First-principles data

InAl2P2As in I-4m2, tetragonal, -1.5% (110) biaxial strain / r2SCAN / lattice constant a 4.012 Å / unit cell dimension c 16.81 Å / mass density 3.752 g/cm^3 / mean nearest-neighbour (NN) spacing 2.413 Å / distance from arsenic to the closest atom in its first coordination shell 2.443 Å / maximum distance from As to its first-shell neighbors 2.443 Å
Zr2Ta2Rh in I4/mmm, tetragonal / r2SCAN / lattice constant a 3.333 Å / unit cell dimension c 16.82 Å / mass density 11.50 g/cm^3 / mean nearest-neighbour (NN) spacing 2.838 Å